Computed values

Calculations on the (011) face of C₂O₁₂P₂Sn₄ (No. 14) (outermost layer O, subsurface SnO, P and SnO) with r²SCAN yield a surface energy per unit area of 0.34 J m⁻².
Calculations on Zr on In's site next to interstitial H in bixbyite In2O3 (Ia-3) with PBE0 yield a pairing energy for Zr_In¹⁺ + Hᵢ¹⁺ ⇌ (Zr_In-Hᵢ)²⁺ (positive means attraction) of -0.32 eV.
With r²SCAN, we obtain for a dilute Si dopant in C₂TaTi (No. 123) (remark: it replaces Ta; with a chemical potential of -1.51 eV for the replaced atom) an enthalpy of dissolution of the solute from its elemental form of 2.50 eV.
With r2SCAN+rVV10, we obtain for the (201) face of Sb₄Sc₃Zr (No. 65) (outermost layer Sb4Sc3Zr, subsurface Sb4Sc3Zr) a shift of the outer Sb atoms toward the vacuum, relative to the slab midplane of 0.17 Å, a shift of the outer Sc atoms toward the vacuum, relative to the slab midplane of -0.16 Å and a shift of the outer Zr atoms toward the vacuum, relative to the slab midplane of -0.26 Å.
Calculations on Ti2Te3S (Pm) with r2SCAN+rVV10 yield a Ti–S nearest-neighbor distance of 2.41 Å and a Ti–Te nearest-neighbor distance of 2.75 Å.
Calculations on the (0001) face of CsS₂Sm (No. 166) (outermost layer half a layer of Cs, subsurface S) with r2SCAN+rVV10 yield an average surface stress (f_xx + f_yy)/2 (positive in tension) of 0.1 N/m.
With r2SCAN+rVV10, we obtain for RbBr·H₂O (No. 51) an interlayer d-spacing of the bulk of 5.47 Å and a d_min (interlayer, atom to atom) of 2.35 Å.
Calculations on a vacancy on the Rb sublattice in O₂RbSm (No. 166) with r2SCAN with HSE06 band edges (remark: further charges may be stable) yield a no. of unpaired electrons for defect charge 0 of 1 and a no. of unpaired electrons for defect charge -1 of 0.00.
With r2SCAN with HSE06 band edges, we obtain for a vacancy on the S sublattice in AuBaS₃Y (No. 63) (8f site at (0, 0.37, 0.55)) (remark: further charges may be stable; By its imaginary polar vibration the perfect crystal would distort at 0 K, and these numbers are for the undistorted form) an emission FWHM at room temperature for electron capture in charge state +2 of 0.55 eV.
With r2SCAN with HSE06 band edges, we obtain for a N substitutional on O in Li₅O₅Ta (No. 12) (Wyckoff position 2d (0, 0.5, 0.5)) a (1+/0) thermodynamic transition level above the valence band edge of 1.33 eV, a (1+/0) thermodynamic transition level below the conduction band edge of 4.04 eV, a (0/1-) thermodynamic transition level above the valence band edge of 1.80 eV and a (0/1-) thermodynamic transition level below the conduction band edge of 3.57 eV.
Calculations on Ga on Cd's site next to Na on Cd's site in zinc-blende CdTe (F-43m) with r²SCAN yield a pairing energy for Ga_Cd¹⁺ + Na_Cd¹⁻ ⇌ (Ga_Cd-Na_Cd)⁰ (positive means attraction) of 0.33 eV.
With r²SCAN, we obtain for the (010) face of Ca₇In₃O₂ (No. 65) (outermost layer Ca, subsurface In and, on the other side, outermost layer Ca₂O, subsurface CaIn) a mean specific surface energy of 0.70 J m⁻² and an azimuthally averaged mean surface stress (tensile > 0) of 1.0 N/m.